DFT results

Within r²SCAN, Na₂SrSeS [P3̄m1, no. 164] (4:4 superlattice) is found to have a calculated energy band gap of 3.06 eV.